First-principles data

* trigonal BaCaAu$_2$As$_2$ in P-3m1, No. 164, (11-20) facet, thickness t = 6.7 Å: HSEsol+SOC electron affinity 3.83 eV
* cubic HfAu$_2$Zn in Fm-3m, No. 225: WC density of states within about 0.2 eV of the Fermi level 0.414 states/eV per atom, mean Fermi velocity 7.205 10⁵ m/s
* monoclinic Ta$_2$NiGe in P2$_1$/m, No. 11, (010) facet, thickness t = 3.6 Å: r2SCAN surface energy 2.41 J/m2
* tetragonal Co$_4$Pt$_5$Cu in P4/mmm, No. 123, (110) facet, thickness t = 7.6 Å: HSE06 density of states within about 0.2 eV of the Fermi level 0.315 states/eV per atom, spin polarisation near the Fermi level -26.77 %, largest spin moment on one atom 2.560 μB
* tetragonal AuCu$_3$Al$_2$ in I4$_1$/amd, No. 141, (001) facet, thickness t = 17.2 Å: BLYP (remark: doubtful: it includes the strain energy of another functional's geometry) surface energy 1.18 J/m2
* NaLiMnI2Br2 in C2: r2SCAN hole mass (harmonic mean over directions) 2.233 m_e, shear modulus (Hill average) 4.63 GPa, Young's modulus (Hill average) 11.77 GPa, largest spin moment on one atom 4.490 μB, Poisson's ratio (Hill average) 0.271, longitudinal speed of sound in a polycrystal 2.054 km/s
* trigonal Zr$_3$Cr$_8$Al in P3m1, No. 156, hafnium substitutional on zirconium (next to 12 Cr and 4 Zr), substituted fraction x = 1/9: r2SCAN density of states within about 0.4 eV of the Fermi level 0.937 states/eV per atom
* ZrAu in P4/nmm, (001) surface, 12.6 Å film: r2SCAN work function 3.98 eV
* orthorhombic ZrTi$_2$Ir$_2$RhIn$_3$ in Amm2, No. 38: r2SCAN formation energy -0.64 eV/atom
* Cr3Si-type Mo$_3$Al, arsenic substitutional on molybdenum, substituted fraction x = 1/24: PBEsol density of states within about 0.4 eV of the Fermi level 0.514 states/eV per atom
* rhombohedral SrNiCuGa in R3m, No. 160, lithium substitutional on copper, substituted fraction x = 1/8: HSE06 density of states within about 0.4 eV of the Fermi level 0.448 states/eV per atom
* In2PAs in P3m1, neutral As vacancy (site 1 of 4), 48-atom cell: HSE06 (remark: doubtful) calculated widest gap near the Fermi level 0.270 eV, net spin moment of the cell 1 μB
* trigonal GeBrAt in P3m1, No. 156, neutral germanium vacancy defect, relative to the pure elements, supercell of 27 atoms: rVV10 (remark: doubtful) formation energy 1.99 eV
* tetragonal BaGa$_2$Ge$_2$ in I4/mmm, No. 139, (100) facet, thickness t = 13.4 Å: HSE06 (remark: doubtful: it includes the strain energy of another functional's geometry) surface energy 0.50 J/m2
* NiAs-type ScTe in P63/mmc: OFR2 density of states within about 0.4 eV of the Fermi level 0.794 states/eV per atom
* InSe2, neutral Se vacancy (next to 3 In) in a sheet, 24-atom cell: r2SCAN height between the outermost atoms 8.494 Å, mean outward shift of the defect site's first shell of neighbours 0.205 Å, largest shift of a host atom 0.335 Å
* monoclinic Y$_6$Bi$_2$Sb$_3$Te in C2/m, No. 12, neutral interstitial antimony, 36-atom supercell: r2SCAN density of states within about 0.4 eV of the Fermi level 0.233 states/eV per atom
* LaRuCoB2 in I-4m2, neutral La interstitial, 25-atom cell: AM05 density of states within about 0.4 eV of the Fermi level 0.470 states/eV per atom
* monoclinic In$_3$Ga$_2$P$_2$Sb$_3$ in C2, No. 5, zinc substitutional on gallium, substituted fraction x = 1/6: optPBE-vdW (remark: doubtful: it includes the strain energy of another functional's geometry) substitution energy 0.52 eV
* WTiO4 in P21212, (100) surface, 9.3 Å film: r2SCAN mean distance to the nearest neighbour 1.896 Å, distance between the film's outermost nuclei 9.437 Å, shortest distance between two atoms 1.827 Å
* trigonal Pb$_3$Hf$_2$TiO$_9$ in P3m1, No. 156, antimony substitutional on hafnium (site 1 of 2), substituted fraction x = 1/4: HSE06 calculated widest gap near the Fermi level 2.404 eV, calculated gap between filled and empty levels 1.082 eV, net spin moment of the cell 1 μB, largest spin moment on one atom 0.358 μB
* hexagonal CaPtP in P6$_3$/mmc, No. 194, (11-20) facet, thickness t = 6.0 Å: r2SCAN surface energy 1.32 J/m2
* CuAl2PSe2 in F222: vdW-DF-C09 (remark: doubtful) mean electron effective mass 0.25 m_e
* orthorhombic ScNb$_2$B$_4$ in Immm, No. 71, (100) facet, thickness t = 7.8 Å: HSE06 (remark: doubtful: it includes the strain energy of another functional's geometry) surface energy 3.62 J/m2
* orthorhombic AgCoF$_4$ in Cmmm, No. 65: TASK (remark: not the ground state; doubtful) mean electron effective mass 3.47 m_e
* tetragonal ScGeTaO$_6$ in P4$_2$nm, No. 102, (100) facet, thickness t = 7.0 Å: HSEsol ionization energy 8.77 eV
* tetragonal TiBi in P4/nmm, No. 129, 2D sheet, 3 monolayers: rev-vdW-DF2 work function 4.51 eV
* triclinic In$_3$AsSb$_2$ in P1, No. 1, gallium substitutional on indium (next to 3 As, 2 In and 1 Sb), substituted fraction x = 1/18: PBEsol density of states within about 0.4 eV of the Fermi level 0.357 states/eV per atom
* rhombohedral Y$_2$CI$_2$ in R-3m, No. 166, 2D sheet, 2 monolayers: vdW-DF2 hole mass (harmonic mean over directions) 0.357 m_e
* orthorhombic Sn$_3$Ge$_7$ in Imm2, No. 44: rev-vdW-DF2 density of states within about 0.4 eV of the Fermi level 0.107 states/eV per atom
* monoclinic Rb$_3$KAg$_2$P$_2$ in Pm, No. 6, neutral potassium vacancy defect, relative to the pure elements, supercell of 32 atoms: r2SCAN formation energy 1.39 eV
* hexagonal Ti$_4$InN$_2$S in P-6m2, No. 187: r2SCAN+rVV10 density of states within about 0.4 eV of the Fermi level 0.479 states/eV per atom